Simulation summary

hydroxylated monoclinic HfO2(-111), with 2.3 terminal OH and 2.3 bridging OH per nm², band of the antisymmetric Hf-O stretch of O bonded to two Hf and Ru (mixed with the antisymmetric Hf-O stretch of O bonded to three Hf and Ru; Ru-C stretch of CH bonded to two C and Ru; one mode per cell) at the reacting site after the step O-H* + RuCp2 → O-Ru(C5H5)* + CpH, 1.3 nm² cell; rev-vdW-DF2 (remark: the product may have lower forms); mean internuclear distance r of the bonds taking part in the stretch 2.070 angstrom
(2×1)-reconstructed Si(100) surface with each dimer capped by one OH and one H and all OH on the same side of the row, band of the N-C stretch of CH2 bonded to C and N (mixed with the N-C stretch of CH3 bonded to N; the higher in wavenumber of 2 such; 2 modes per cell) at the reacting site after the step O-H* + Hf(NEtMe)4 → O-Hf(NEtMe)3* + HNEtMe, cell covering 1.2 square nanometres; GGA-PBEsol (remark: the product may have lower forms); mean internuclear distance r of the bonds taking part in the stretch 1.461 angstrom
hydroxylated α-Al2O3(0001), with 15.3 bridging OH per nm², band of the Hf-O stretch of O bonded to two Al and Hf (mixed with the Al-O stretch of O bonded to two Al and Hf; one mode per cell) at the reacting site before the step O-HfCl3* + H2O → O-HfCl2(OH)* + HCl (earlier: HfCl4 binds at O-H and loses Cl as HCl), 1.4 nm² cell; GGA-PBEsol; mean internuclear distance r of the bonds taking part in the stretch 1.979 angstrom
Q³ α-cristobalite SiO₂(101) surface (4.9 SiOH nm⁻²), band of the O-H stretch of hydrogen-bonded OH bonded to Al and Si (one mode per cell) at the reacting site after the step Al-O-H* + HfCl4 → Al-O-HfCl3* + HCl (earlier: AlMe3 monomer binds at O-H and loses Me as CH4, then H2O replaces the grafted group's Me with OH, releasing CH4 (twice)), cell covering 1.6 square nanometres; r2SCAN+rVV10 (remark: the product may have lower forms); mean internuclear distance r of the bonds taking part in the stretch 0.996 angstrom; Cartesian interatomic force constant along the bond 33.8 eV/Å²; H···Cl H-bond distance 2.05 angstrom
bare Ru(0001) surface, band of the C-H stretch of CH3 bonded to N (the 4th highest in wavenumber of 4 such; one mode per cell) at the reacting site after the step Ti(NMe2)4 → Ti(NMe2)3* + NMe2*, cell covering 1.0 square nanometres; GGA-PBEsol (remark: the product may have lower forms); mean internuclear distance r of the bonds taking part in the stretch 1.130 angstrom
bare Al(111) surface, band of the antisymmetric C-H stretch of CH3 bonded to N (4 modes per cell) at the reacting site after the step SiMe3* → SiMe2* + Me* (earlier: SiMe3(NMe2) dissociates at its bond to NMe2), cell covering 1.1 square nanometres; GGA-PBEsol (remark: the product may have lower forms); mean internuclear distance r of the bonds taking part in the stretch 1.107 angstrom
β-Si₃N₄(0001) with 6.0 NH₂/nm² and 6.0 NH/nm², band of the Si-N stretch of NH2 bonded to Si (mixed with the motion of the slab's own bonds; the higher in wavenumber of 2 such; 2 modes per cell) at the reacting site after the step N-HfCl(NH2)2* + NH3 → N-Hf(NH2)3* + HCl (earlier: HfCl4 binds at N-H and loses Cl as HCl, then NH3 replaces the grafted group's Cl with NH2, releasing HCl (twice)), cell covering 1.5 square nanometres; GGA-PBEsol (remark: the product may have lower forms); mean internuclear distance r of the bonds taking part in the stretch 1.732 angstrom
bare Ir(111), band of the symmetric C-H stretch of CH2 bonded to C and Ir (one mode per cell) at the reacting site after the step ZnEt* → Zn* + Et* (earlier: ZnEt2 dissociates at its bond to Et), 1.0 nm² cell; GGA-PBEsol (remark: the product may have lower forms); mean internuclear distance r of the bonds taking part in the stretch 1.104 angstrom